1. HfOS (P4/nmm): r2SCAN lattice parameter a 3.555 Å, unit-cell parameter c 6.336 Å, theoretical density 9.396 g/cm³, average nearest-neighbor distance ⟨dNN⟩ 2.360 Å
2. zinc-blende GaAs (F-43m): r2SCAN lattice parameter a 5.667 Å, theoretical density 5.279 g/cm³, average nearest-neighbor distance ⟨dNN⟩ 2.454 Å, distance from arsenic to the closest atom in its first coordination shell 2.454 Å, maximum first-shell bond length around arsenic 2.454 Å [experiment: a = 5.64 Å (298 K), density = 5.3165 g/cm³ (300 K)]
3. Cs₂KMoBrF₅ (I4mm): HSE06 lattice parameter a 6.705 Å, unit-cell parameter c 10.88 Å, theoretical density 3.910 g/cm³, average nearest-neighbor distance ⟨dNN⟩ 2.376 Å, distance from cesium to the closest atom in its first coordination shell 3.025 Å, maximum first-shell bond length around cesium 3.025 Å
4. Ni₂Cu₂Al (I4/mmm): r2SCAN lattice parameter a 2.795 Å, unit-cell parameter c 14.47 Å, theoretical density 7.971 g/cm³, average nearest-neighbor distance ⟨dNN⟩ 2.436 Å, distance from aluminum to the closest atom in its first coordination shell 2.433 Å, maximum first-shell bond length around aluminum 2.433 Å
5. Hf2Se3Te (Cm), at 8 GPa: r2SCAN+D3(BJ) lattice parameter a 13.39 Å, b-axis length 3.657 Å, unit-cell parameter c 6.342 Å, theoretical density 8.755 g/cm³, average nearest-neighbor distance ⟨dNN⟩ 2.646 Å, distance from selenium to the closest atom in its first coordination shell 2.601 Å
6. 3R-tungsten disulphide (R3m), +2.4% biaxial strain in the (0001) plane: rev-vdW-DF2 lattice parameter a 3.250 Å, unit-cell parameter c 18.28 Å, theoretical density 7.386 g/cm³, average nearest-neighbor distance ⟨dNN⟩ 2.434 Å, distance from tungsten to the closest atom in its first coordination shell 2.433 Å, maximum first-shell bond length around tungsten 2.434 Å [experiment: unstrained WS2 (3R, R3m): density = 7.73 g/cm³; unstrained WS2 (rhombohedral, R3m): a = 3.162, c = 18.5 Å]
7. AlSiS (R-3m), at 1 GPa: r2SCAN+D3(BJ) lattice parameter a 3.674 Å, unit-cell parameter c 31.96 Å, theoretical density 2.323 g/cm³, average nearest-neighbor distance ⟨dNN⟩ 2.314 Å, distance from sulfur to the closest atom in its first coordination shell 2.327 Å, maximum first-shell bond length around sulfur 2.327 Å
8. La₃YS₆ (P3m1): r2SCAN lattice parameter a 4.585 Å, unit-cell parameter c 14.31 Å, theoretical density 4.448 g/cm³, average nearest-neighbor distance ⟨dNN⟩ 2.837 Å, distance from sulfur to the closest atom in its first coordination shell 2.719 Å, maximum first-shell bond length around sulfur 3.702 Å
9. Al₅P₄As (I4̄), at 1 GPa: r2SCAN lattice parameter a 8.682 Å, unit-cell parameter c 5.492 Å, theoretical density 2.677 g/cm³, average nearest-neighbor distance ⟨dNN⟩ 2.369 Å, distance from arsenic to the closest atom in its first coordination shell 2.434 Å, maximum first-shell bond length around arsenic 2.434 Å
10. Ba₂NiAuAs₂ (P6̄m2): r2SCAN lattice parameter a 4.362 Å, unit-cell parameter c 9.460 Å, theoretical density 7.245 g/cm³, average nearest-neighbor distance ⟨dNN⟩ 2.806 Å
11. In4Se3S (R3m), +1% uniaxial strain along [11-20]: r2SCAN+D3(BJ) lattice parameter a 3.986 Å, unit-cell parameter c 50.00 Å, theoretical density 5.239 g/cm³, average nearest-neighbor distance ⟨dNN⟩ 2.613 Å, distance from selenium to the closest atom in its first coordination shell 2.633 Å, maximum first-shell bond length around selenium 2.640 Å
12. Sc9Hf2Zr (Immm), -1.5% uniaxial strain along [010]: r2SCAN lattice parameter a 4.626 Å, b-axis length 8.904 Å, unit-cell parameter c 13.89 Å, theoretical density 4.951 g/cm³, average nearest-neighbor distance ⟨dNN⟩ 3.203 Å, distance from hafnium to the closest atom in its first coordination shell 3.207 Å
13. ZrSe₂Br₂ (C2/m): HSE06+D3 lattice parameter a 6.784 Å, b-axis length 12.43 Å, unit-cell parameter c 7.223 Å, theoretical density 4.781 g/cm³, average nearest-neighbor distance ⟨dNN⟩ 2.553 Å, angle β between the conventional lattice vectors a and c 111.1 degrees
14. La₂Ag₄ZnIn₃ (Amm2): r2SCAN lattice parameter a 6.648 Å, b-axis length 6.728 Å, unit-cell parameter c 10.60 Å, theoretical density 7.839 g/cm³, average nearest-neighbor distance ⟨dNN⟩ 2.797 Å, distance from lanthanum to the closest atom in its first coordination shell 3.495 Å
15. InSnBi (Cm): PBEsol lattice parameter a 5.136 Å, b-axis length 5.086 Å, unit-cell parameter c 6.817 Å, theoretical density 8.896 g/cm³, average nearest-neighbor distance ⟨dNN⟩ 3.267 Å, average distance from Sn to its 12 nearest neighbors 3.396 Å
16. dimolybdenum nitride (R3̄m): r2SCAN lattice parameter a 2.880 Å, unit-cell parameter c 14.97 Å, theoretical density 9.535 g/cm³, average nearest-neighbor distance ⟨dNN⟩ 2.145 Å, distance from nitrogen to the closest atom in its first coordination shell 2.145 Å, maximum first-shell bond length around nitrogen 2.145 Å [experiment: Mo2N (fcc, Fm-3m): density = 9.46 g/cm³]
17. Ca4MgS5 (Immm): HSE06 lattice parameter a 3.950 Å, b-axis length 5.636 Å, unit-cell parameter c 19.79 Å, theoretical density 2.600 g/cm³, average nearest-neighbor distance ⟨dNN⟩ 2.762 Å, average distance from S to its 6 nearest neighbors 2.804 Å
18. ScNiSn (P6₃mc): r2SCAN lattice parameter a 4.347 Å, unit-cell parameter c 6.668 Å, theoretical density 6.766 g/cm³, average nearest-neighbor distance ⟨dNN⟩ 2.643 Å
19. CsSrBiBr₆ (P312), -1.6% biaxial strain in the (11-20) plane: r2SCAN lattice parameter a 7.665 Å, unit-cell parameter c 7.757 Å, theoretical density 3.762 g/cm³, average nearest-neighbor distance ⟨dNN⟩ 2.980 Å, distance from strontium to the closest atom in its first coordination shell 3.045 Å, maximum first-shell bond length around strontium 3.052 Å
20. LaOsSi₃ (I4mm): r2SCAN lattice parameter a 4.283 Å, unit-cell parameter c 10.01 Å, theoretical density 7.479 g/cm³, average nearest-neighbor distance ⟨dNN⟩ 2.522 Å, distance from osmium to the closest atom in its first coordination shell 2.357 Å, maximum first-shell bond length around osmium 2.385 Å
21. Cd₂STe (P3m1): r2SCAN lattice parameter a 4.393 Å, unit-cell parameter c 7.204 Å, theoretical density 5.303 g/cm³, average nearest-neighbor distance ⟨dNN⟩ 2.622 Å
22. zinc(II) selenide (R3m), -1% biaxial strain in the (0001) plane: HSE06 lattice parameter a 3.988 Å, unit-cell parameter c 39.80 Å, theoretical density 5.246 g/cm³, average nearest-neighbor distance ⟨dNN⟩ 2.454 Å, distance from selenium to the closest atom in its first coordination shell 2.453 Å, maximum first-shell bond length around selenium 2.470 Å [experiment: unstrained ZnSe (zincblende, F-43m): density = 5.27 g/cm³]
23. Ca6Mg2O (Fm-3m): r2SCAN lattice parameter a 10.25 Å, theoretical density 1.881 g/cm³, average nearest-neighbor distance ⟨dNN⟩ 2.724 Å
24. TaMnCoAl (F-43m), at 1.5 GPa: r2SCAN lattice parameter a 5.888 Å, theoretical density 10.47 g/cm³, average nearest-neighbor distance ⟨dNN⟩ 2.549 Å, distance from cobalt to the closest atom in its first coordination shell 2.549 Å, maximum first-shell bond length around cobalt 2.549 Å, dilatation ΔV/V -0.646 %